Task: estimate the r2SCAN+rVV10 result for lanthanum-doped Hf₀.₇₅Zr₀.₂₅O₂, antipolar orthorhombic phase (Pbca), 6.25% of cation sites doped, 1.56% of oxygen sites vacant as compensation (fully relaxed, single Hf₂₃Zr₇La₂O₆₃ SQS).
Answer: effective coordination number around La 6.5, average bond length lav of La 2.386 angstrom, effective coordination number around Hf 6.7, average bond length lav of Hf 2.132 angstrom, effective coordination number around Zr 6.7 and average bond length lav of Zr 2.149 angstrom

Task: estimate the r2SCAN+rVV10 result for the tetragonal (P42/nmc) phase of ZrO₂ with cation-site La on 3.12% of cation sites and anion-site H on 1.56% of anion sites (fully relaxed, single Zr₃₁LaO₆₃H SQS).
Answer: effective coordination number around La 7.7, average bond length lav of La 2.370 angstrom, effective coordination number around Zr 6.6, average bond length lav of Zr 2.153 angstrom, effective coordination number around O 3.3 and average bond length lav of O 2.157 angstrom

Q: What does r2SCAN+rVV10 give for Pca2₁ HfO₂ with 6.25% La on cation sites, compensated by vacancies on 1.56% of O sites (-3% biaxial strain relative to the polar phase's (111) plane, lowest-energy orientation for this phase, one Hf₃₀La₂O₆₃ SQS cell)?
A: The effective coordination number around La is 6.9, the average bond length lav of La is 2.386 angstrom, the effective coordination number around Hf is 6.6, the average bond length lav of Hf is 2.107 angstrom, the effective coordination number around O is 3.3 and the average bond length lav of O is 2.112 angstrom.

Task: estimate the r2SCAN+rVV10 result for Ruddlesden-Popper Sr4Ti3O10 with 1 La for Sr and 1 Sc for Ti in 2 formula units (lowest arrangement found, stress-free, space group P1) (remark: not checked against measurements; the Ruddlesden-Popper cell can't hold tilts that may lower it).
Answer: effective number of nearest neighbors around La 9.6, maximum La displacement from the ideal position 0.10 angstrom, mean distance between titanium and its coordinating neighbours 1.952 angstrom, shortest Ti bond length 1.910 angstrom, effective number of nearest neighbors around Ti 5.9 and maximum Ti displacement from the ideal position 0.11 angstrom